Simulation summary

Crystal; Symmetry; System; Method; Remark; Result
monoclinic IGZO; P2/m; complex of Al on the Zn site and N on the O site (Al_Zn–N_O), cation-ordered structure, lowest-energy configuration for each charge state; r2SCAN meta-GGA; "the supercell may bias an open shell's anisotropy; not checked against measurements"; "sensitivity of the defect formation energy to biaxial tensile strain in the (001) plane, charge state +1, electron chemical potential at the VBM 99 meV/%; rate of change of formation energy with axial tensile strain, stress applied along [100] only, charge +1, electron chemical potential at the valence band maximum 27 meV/%"
bare W(110); -; reacted HfBr4 (split into Br2Hf (on W) and 2 × Br (on W)), coverage 0.88 per nm²; r²SCAN on r²SCAN+rVV10 geometries; other products may be lower; WF after adsorption 4.15 eV